We ran scalar-relativistic r²SCAN on a free pair of neutral krypton and barium atoms (lowest electronic state found, classical scattering by the repulsive part of the potential, Ba striking Kr at rest, by laboratory energy) (remark: not checked against measurements) and found that its nuclear stopping cross section (at 264 eV) is 748 eV Å², its nuclear stopping cross section (at 792 eV) is 1330 eV Å², its nuclear stopping cross section (at 2639 eV) is 2320 eV Å² and its nuclear stopping cross section (at 7916 eV) is 3660 eV Å².
When a free pair of neutral cesium and rhenium atoms (lowest electronic state found, classical scattering by the repulsive part of the potential, Cs striking Re at rest, by laboratory energy) is calculated with scalar-relativistic r²SCAN (remark: not checked against measurements), the nuclear stopping cross section (at 171 eV) is 486 eV Å², the nuclear stopping cross section (at 514 eV) is 952 eV Å², the nuclear stopping cross section (at 1714 eV) is 1830 eV Å² and the nuclear stopping cross section (at 5141 eV) is 3080 eV Å².
When a free pair of neutral magnesium and rhodium atoms (lowest electronic state found, classical scattering by the repulsive part of the potential, Rh striking Mg at rest, by laboratory energy) is calculated with scalar-relativistic r²SCAN (remark: not checked against measurements), the nuclear stopping cross section (at 523 eV) is 566 eV Å², the nuclear stopping cross section (at 1570 eV) is 1020 eV Å², the nuclear stopping cross section (at 5234 eV) is 1680 eV Å² and the nuclear stopping cross section (at 15702 eV) is 2400 eV Å².
We ran scalar-relativistic r²SCAN on a free pair of neutral iron and cadmium atoms (lowest electronic state found, classical scattering by the repulsive part of the potential, Fe striking Cd at rest, by laboratory energy) (remark: not checked against measurements) and found that its nuclear stopping cross section (at 150 eV) is 286 eV Å², its nuclear stopping cross section (at 449 eV) is 522 eV Å², its nuclear stopping cross section (at 1497 eV) is 939 eV Å² and its nuclear stopping cross section (at 4490 eV) is 1520 eV Å².
When a free pair of neutral germanium and rubidium atoms (lowest electronic state found, classical scattering by the repulsive part of the potential, Rb striking Ge at rest, by laboratory energy) is calculated with scalar-relativistic r²SCAN (remark: not checked against measurements), the nuclear stopping cross section (at 218 eV) is 477 eV Å², the nuclear stopping cross section (at 653 eV) is 853 eV Å², the nuclear stopping cross section (at 2177 eV) is 1540 eV Å² and the nuclear stopping cross section (at 6530 eV) is 2420 eV Å².
We ran scalar-relativistic r²SCAN on a free pair of neutral ruthenium and rhodium atoms (lowest electronic state found, classical scattering by the repulsive part of the potential, Rh striking Ru at rest, by laboratory energy) (remark: not checked against measurements) and found that its nuclear stopping cross section (at 202 eV) is 450 eV Å², its nuclear stopping cross section (at 605 eV) is 913 eV Å², its nuclear stopping cross section (at 2018 eV) is 1810 eV Å² and its nuclear stopping cross section (at 6054 eV) is 2970 eV Å².
When a free pair of neutral argon and zirconium atoms (lowest electronic state found, classical scattering by the repulsive part of the potential, Ar striking Zr at rest, by laboratory energy) is calculated with scalar-relativistic r²SCAN (remark: not checked against measurements), the nuclear stopping cross section (at 144 eV) is 260 eV Å², the nuclear stopping cross section (at 431 eV) is 459 eV Å², the nuclear stopping cross section (at 1438 eV) is 753 eV Å² and the nuclear stopping cross section (at 4314 eV) is 1080 eV Å².
When a free pair of neutral vanadium and chromium atoms (lowest electronic state found, classical scattering by the repulsive part of the potential, Cr striking V at rest, by laboratory energy) is calculated with scalar-relativistic r²SCAN (remark: not checked against measurements), the nuclear stopping cross section (at 202 eV) is 279 eV Å², the nuclear stopping cross section (at 606 eV) is 533 eV Å², the nuclear stopping cross section (at 2021 eV) is 994 eV Å² and the nuclear stopping cross section (at 6062 eV) is 1480 eV Å².
We ran scalar-relativistic r²SCAN on an isolated pair of neutral Rb and Y atoms (lowest electronic state found, classical scattering by the repulsive part of the potential, Y striking Rb at rest, by laboratory energy) (remark: not checked against measurements) and found that its nuclear stopping cross section (at 204 eV) is 532 eV Å², its nuclear stopping cross section (at 612 eV) is 952 eV Å², its nuclear stopping cross section (at 2040 eV) is 1620 eV Å² and its nuclear stopping cross section (at 6121 eV) is 2540 eV Å².
We ran scalar-relativistic r²SCAN on a free pair of neutral sodium and tungsten atoms (lowest electronic state found, classical scattering by the repulsive part of the potential, W striking Na at rest, by laboratory energy) (remark: not checked against measurements) and found that its nuclear stopping cross section (at 900 eV) is 646 eV Å², its nuclear stopping cross section (at 2699 eV) is 1130 eV Å², its nuclear stopping cross section (at 8997 eV) is 1940 eV Å² and its nuclear stopping cross section (at 26990 eV) is 2920 eV Å².
When a free pair of neutral sulfur and tellurium atoms (lowest electronic state found, classical scattering by the repulsive part of the potential, S striking Te at rest, by laboratory energy) is calculated with scalar-relativistic r²SCAN (remark: not checked against measurements; the basis may hold a barely bound electron too tightly), the nuclear stopping cross section (at 3754 eV) is 777 eV Å².
When a free pair of neutral phosphorus and lutetium atoms (lowest electronic state found, classical scattering by the repulsive part of the potential, P striking Lu at rest, by laboratory energy) is calculated with scalar-relativistic r²SCAN (remark: not checked against measurements), the nuclear stopping cross section (at 118 eV) is 118 eV Å², the nuclear stopping cross section (at 353 eV) is 219 eV Å², the nuclear stopping cross section (at 1177 eV) is 379 eV Å² and the nuclear stopping cross section (at 3531 eV) is 582 eV Å².
We ran scalar-relativistic r²SCAN on a free pair of neutral molybdenum and iodine atoms (lowest electronic state found, classical scattering by the repulsive part of the potential, I striking Mo at rest, by laboratory energy) (remark: not checked against measurements) and found that its nuclear stopping cross section (at 232 eV) is 648 eV Å², its nuclear stopping cross section (at 697 eV) is 1220 eV Å², its nuclear stopping cross section (at 2323 eV) is 2200 eV Å² and its nuclear stopping cross section (at 6968 eV) is 3570 eV Å².
We ran scalar-relativistic r²SCAN on a free pair of neutral tin and antimony atoms (lowest electronic state found, classical scattering by the repulsive part of the potential, Sb striking Sn at rest, by laboratory energy) (remark: not checked against measurements) and found that its nuclear stopping cross section (at 203 eV) is 561 eV Å², its nuclear stopping cross section (at 608 eV) is 1100 eV Å², its nuclear stopping cross section (at 2026 eV) is 2100 eV Å² and its nuclear stopping cross section (at 6077 eV) is 3400 eV Å².
We ran scalar-relativistic r²SCAN on a free pair of neutral aluminum and rubidium atoms (lowest electronic state found, classical scattering by the repulsive part of the potential, Al striking Rb at rest, by laboratory energy) (remark: not checked against measurements) and found that its nuclear stopping cross section (at 132 eV) is 188 eV Å², its nuclear stopping cross section (at 395 eV) is 305 eV Å², its nuclear stopping cross section (at 1316 eV) is 487 eV Å² and its nuclear stopping cross section (at 3947 eV) is 671 eV Å².
We ran scalar-relativistic r²SCAN on a free pair of neutral aluminum and tungsten atoms (lowest electronic state found, classical scattering by the repulsive part of the potential, Al striking W at rest, by laboratory energy) (remark: not checked against measurements) and found that its nuclear stopping cross section (at 115 eV) is 99.7 eV Å², its nuclear stopping cross section (at 344 eV) is 181 eV Å², its nuclear stopping cross section (at 1147 eV) is 308 eV Å² and its nuclear stopping cross section (at 3440 eV) is 468 eV Å².
When a free pair of neutral rubidium and xenon atoms (lowest electronic state found, classical scattering by the repulsive part of the potential, Rb striking Xe at rest, by laboratory energy) is calculated with scalar-relativistic r²SCAN (remark: not checked against measurements), the nuclear stopping cross section (at 165 eV) is 489 eV Å², the nuclear stopping cross section (at 495 eV) is 852 eV Å², the nuclear stopping cross section (at 1651 eV) is 1490 eV Å² and the nuclear stopping cross section (at 4953 eV) is 2340 eV Å².
We ran scalar-relativistic r²SCAN on an isolated pair of neutral Mn and Sn atoms (lowest electronic state found, classical scattering by the repulsive part of the potential, Mn striking Sn at rest, by laboratory energy) (remark: not checked against measurements) and found that its nuclear stopping cross section (at 146 eV) is 286 eV Å², its nuclear stopping cross section (at 439 eV) is 524 eV Å², its nuclear stopping cross section (at 1463 eV) is 917 eV Å² and its nuclear stopping cross section (at 4388 eV) is 1460 eV Å².
We ran scalar-relativistic r²SCAN on a free pair of neutral silicon and chromium atoms (lowest electronic state found, classical scattering by the repulsive part of the potential, Cr striking Si at rest, by laboratory energy) (remark: not checked against measurements) and found that its nuclear stopping cross section (at 285 eV) is 394 eV Å², its nuclear stopping cross section (at 855 eV) is 702 eV Å², its nuclear stopping cross section (at 2851 eV) is 1070 eV Å² and its nuclear stopping cross section (at 8554 eV) is 1450 eV Å².
When a free pair of neutral silicon and vanadium atoms (lowest electronic state found, classical scattering by the repulsive part of the potential, Si striking V at rest, by laboratory energy) is calculated with scalar-relativistic r²SCAN (remark: not checked against measurements), the nuclear stopping cross section (at 155 eV) is 219 eV Å², the nuclear stopping cross section (at 465 eV) is 388 eV Å², the nuclear stopping cross section (at 1551 eV) is 581 eV Å² and the nuclear stopping cross section (at 4654 eV) is 779 eV Å².
When a free pair of neutral fluorine and mercury atoms (lowest electronic state found, classical scattering by the repulsive part of the potential, Hg striking F at rest, by laboratory energy) is calculated with scalar-relativistic r²SCAN (remark: not checked against measurements), the nuclear stopping cross section (at 1156 eV) is 615 eV Å², the nuclear stopping cross section (at 3468 eV) is 1120 eV Å², the nuclear stopping cross section (at 11558 eV) is 1940 eV Å² and the nuclear stopping cross section (at 34675 eV) is 2850 eV Å².
When a free pair of neutral fluorine and barium atoms (lowest electronic state found, classical scattering by the repulsive part of the potential, Ba striking F at rest, by laboratory energy) is calculated with scalar-relativistic r²SCAN (remark: not checked against measurements), the nuclear stopping cross section (at 823 eV) is 564 eV Å², the nuclear stopping cross section (at 2469 eV) is 1060 eV Å², the nuclear stopping cross section (at 8228 eV) is 1760 eV Å² and the nuclear stopping cross section (at 24685 eV) is 2450 eV Å².
When a free pair of neutral sulfur and copper atoms (lowest electronic state found, classical scattering by the repulsive part of the potential, Cu striking S at rest, by laboratory energy) is calculated with scalar-relativistic r²SCAN (remark: not checked against measurements), the nuclear stopping cross section (at 298 eV) is 387 eV Å², the nuclear stopping cross section (at 895 eV) is 706 eV Å², the nuclear stopping cross section (at 2982 eV) is 1250 eV Å² and the nuclear stopping cross section (at 8946 eV) is 1760 eV Å².
When an isolated pair of neutral Ba and Os atoms (lowest electronic state found, classical scattering by the repulsive part of the potential, Os striking Ba at rest, by laboratory energy) is calculated with scalar-relativistic r²SCAN (remark: not checked against measurements), the nuclear stopping cross section (at 239 eV) is 641 eV Å², the nuclear stopping cross section (at 716 eV) is 1310 eV Å², the nuclear stopping cross section (at 2385 eV) is 2580 eV Å² and the nuclear stopping cross section (at 7156 eV) is 4360 eV Å².